Q: What does vdW-DF3-opt2 give for Mg incorporated on the In sublattice (site 4 of 4) in As3Ga2In4N3 in P3m1 (1 of 16 replaced)?
A: The mean density of states in a window of roughly ±0.4 eV centred on E_F is 0.148 states/eV per atom.

Q: What does HSEsol give for a neutral Co-site vacancy in CoNbP in P31m (periodic cell with 27 atoms)?
A: The mean density of states in a window of roughly ±0.4 eV centred on E_F is 0.492 states/eV per atom.

Q: What does DFT-LDA give for NpO in Fm-3m (remark: doubtful)?
A: The mean density of states in a window of roughly ±0.4 eV centred on E_F is 2.123 states/eV per atom and the electron spin polarization in an energy window around E_F is 71.49 %.

Q: What does DFT (PBEsol) give for neutral Y on the Al site in AlSn2Y in P4/mmm (periodic cell with 32 atoms)?
A: The mean density of states in a window of roughly ±0.4 eV centred on E_F is 0.477 states/eV per atom.

Q: What does DFT (PBEsol) give for C incorporated on the Si sublattice in MoSi2Zr2 in P4/mbm (1 of 12 replaced)?
A: The mean density of states in a window of roughly ±0.4 eV centred on E_F is 0.397 states/eV per atom.

Task: estimate the AM05 result for As incorporated on the Sn sublattice (6-fold site) in Ni3Sn2 in C2/m (1 of 12 replaced).
Answer: mean density of states in a window of roughly ±0.4 eV centred on E_F 0.570 states/eV per atom

Task: estimate the r2SCAN+D4+SOC result for Al8Cu4La in C2/m.
Answer: mean density of states in a window of roughly ±0.4 eV centred on E_F 0.264 states/eV per atom

Task: estimate the hybrid DFT (HSE06) result for Y incorporated on the Hf sublattice (site 2 of 3) in Al2C2Hf3Ta in P3m1 (1 of 12 replaced).
Answer: mean density of states in a window of roughly ±0.4 eV centred on E_F 0.280 states/eV per atom

Task: estimate the AM05 result for CdFe4Ta in F-43m.
Answer: mean density of states in a window of roughly ±0.4 eV centred on E_F 0.807 states/eV per atom, electron spin polarization in an energy window around E_F -5.72 % and max. atomic spin moment m_s 1.616 Bohr magnetons

Task: estimate the hybrid DFT (HSE06) result for neutral H in an interstitial position in Ag2Mg3Sr in P6/mmm (periodic cell with 36 atoms).
Answer: mean density of states in a window of roughly ±0.4 eV centred on E_F 0.417 states/eV per atom

Q: What does DFT (PBEsol) give for a neutral Ta-site vacancy (next to 4 Ta and 12 V) in Ta3TiV8 in P3m1 (periodic cell with 36 atoms)?
A: The mean density of states in a window of roughly ±0.4 eV centred on E_F is 1.245 states/eV per atom.

Task: estimate the DFT (r2SCAN) result for Fe substituting for Pd (site 2 of 2) in Pd2Al in Pnma (1 in 16).
Answer: mean density of states in a window of roughly ±0.4 eV centred on E_F 0.362 states/eV per atom, electron spin polarization in an energy window around E_F -11.73 %, net magnetic moment of the simulation cell (spin only) 3.426 Bohr magnetons and max. atomic spin moment m_s 3.176 Bohr magnetons

Task: estimate the OFR2 result for Si incorporated on the Al sublattice (site 1 of 3) in Ag5Al3 in R3m (1 of 12 replaced) (remark: doubtful).
Answer: mean density of states in a window of roughly ±0.4 eV centred on E_F 0.272 states/eV per atom

Task: estimate the r2SCAN+SOC result for Hg substituting for Au (next to 2 Au, 3 In and 4 Sb) in Au4In3Sb in Pmm2 (12.5% Hg) (remark: doubtful).
Answer: mean density of states in a window of roughly ±0.4 eV centred on E_F 0.364 states/eV per atom

Task: estimate the hybrid DFT (HSE06) result for Ni incorporated on the Rh sublattice (site 2 of 2) in InRh3 in I4/mmm (dopant: Ni, 3.7%).
Answer: mean density of states in a window of roughly ±0.4 eV centred on E_F 0.566 states/eV per atom

Task: estimate the r2SCAN+rVV10 result for AgC2F6O6S2 in P-1.
Answer: mean density of states in a window of roughly ±0.4 eV centred on E_F 0.136 states/eV per atom

Task: estimate the hybrid DFT (HSE06) result for PRh3Y in I4mm (remark: doubtful: the average over energy may be far from the value at the Fermi level itself, and can even change the other way).
Answer: mean density of states in a window of roughly ±0.4 eV centred on E_F 0.403 states/eV per atom

Task: estimate the DFT (PBEsol) result for Al incorporated on the In sublattice (site 2 of 2) in In3Mg12Rh in P4/mmm (dopant: Al, 16.7%).
Answer: mean density of states in a window of roughly ±0.4 eV centred on E_F 0.439 states/eV per atom

Task: estimate the DFT (PBEsol) result for A15 IrNb3.
Answer: mean density of states in a window of roughly ±0.4 eV centred on E_F 0.765 states/eV per atom

Q: What does DFT (PBEsol) give for vanadium incorporated on the Mn sublattice in AlB2-type B2Mn (1 of 8 replaced)?
A: The mean density of states in a window of roughly ±0.4 eV centred on E_F is 0.348 states/eV per atom, the electron spin polarization in an energy window around E_F is -20.39 %, the net magnetic moment of the simulation cell (spin only) is 1.497 Bohr magnetons and the max. atomic spin moment m_s is 2.143 Bohr magnetons.

Task: estimate the rMS-RPBEl result for Cs2PbPdCl6 in Fm-3m.
Answer: mean density of states in a window of roughly ±0.4 eV centred on E_F 0.363 states/eV per atom

Task: estimate the r2SCAN+SOC result for a neutral Hf-site vacancy (site 3 of 3) in As2C2Hf3V in P3m1 (periodic cell with 32 atoms).
Answer: mean density of states in a window of roughly ±0.4 eV centred on E_F 0.444 states/eV per atom

Q: What does r2SCAN+SOC give for Hg incorporated on the Al sublattice (next to 7 Al and 5 W) in Al8MoW2 in C2/m (1 of 24 replaced) (remark: doubtful: the average over energy may be far from the value at the Fermi level itself, and can even change the other way)?
A: The mean density of states in a window of roughly ±0.4 eV centred on E_F is 0.199 states/eV per atom.

Q: What does SG4 give for Bi incorporated on the Pd sublattice (site 3 of 4) in keithconnite (Pd20Te7) (1 of 20 replaced)?
A: The mean density of states in a window of roughly ±0.4 eV centred on E_F is 0.477 states/eV per atom.

Q: What does hybrid DFT (HSE06) give for Bi incorporated on the Ti sublattice in NiAs-type STi (1 of 18 replaced)?
A: The mean density of states in a window of roughly ±0.4 eV centred on E_F is 0.418 states/eV per atom.

Q: What does DFT (r2SCAN) give for Co19Fe2Pd9 in P31m (small pair separation)?
A: The mean density of states in a window of roughly ±0.4 eV centred on E_F is 0.818 states/eV per atom, the electron spin polarization in an energy window around E_F is -67.13 %, the net magnetic moment of the simulation cell (spin only) is 44.16 Bohr magnetons, the max. atomic spin moment m_s is 3.200 Bohr magnetons and the binding energy E_b of the defect pair (negative for attraction) is 0.060 eV.

Q: What does r2SCAN+SOC give for Ge2Si8TaW4 in I4/mmm?
A: The mean density of states in a window of roughly ±0.4 eV centred on E_F is 0.170 states/eV per atom.

Task: estimate the OFR2 result for BiTi7 in I4/mmm.
Answer: mean density of states in a window of roughly ±0.4 eV centred on E_F 1.304 states/eV per atom

Q: What does DFT (PBEsol) give for Bi incorporated on the Ge sublattice in GePtSn in F-43m (1 of 8 replaced)?
A: The mean density of states in a window of roughly ±0.4 eV centred on E_F is 0.445 states/eV per atom.

Q: What does MS-PBEl give for AlMg7Pt4 in Imma (dopants far apart)?
A: The mean density of states in a window of roughly ±0.4 eV centred on E_F is 0.322 states/eV per atom.

Task: estimate the DFT (PBEsol) result for Ga incorporated on the Ge sublattice in AgGeMg2Te4 in I-42m (1 of 5 replaced).
Answer: mean density of states in a window of roughly ±0.4 eV centred on E_F 0.245 states/eV per atom

Q: What does WC give for Ni substituting for Au (8-fold site) in Sr3Au9Ag2 in C2/m (1 in 18)?
A: The mean density of states in a window of roughly ±0.4 eV centred on E_F is 0.346 states/eV per atom.